{"compound": "sapphire (Al₂O₃)", "system": "vacancy-vacancy pair (VO–VO), charge -1, spin 1/2, about Ci symmetry, nucleus: O with 4 Al at 1.86 to 1.96 Å, 3.84 Å from the atom with the most spin, mean of 2 alike", "method": "r2SCAN on HSE06 geometries", "remark": "in a test radical the isotropic part was over 25% off the all-electron value", "isotropic hyperfine parameter a for ¹⁷O [MHz]": -15.2, "¹⁷O axial hyperfine parameter b with A∥ = a + 2b [MHz]": -1.15}